Within AM05, RbCsAg2Au2P2 in C2 is found to have a directionally averaged hole effective mass (harmonic mean) of 0.335 m₀ and an enthalpy of mixing ΔH_mix from the I-4m2 end members RbCsAu4P2 and RbCsAg4P2 of -5.697 meV atom⁻¹.
tetragonal V-Ru-Ni-Sn compound V2RuNiSn2 in I-42d was studied in r2SCAN meta-GGA, where its directionally averaged hole effective mass (harmonic mean) equals 0.569 m₀.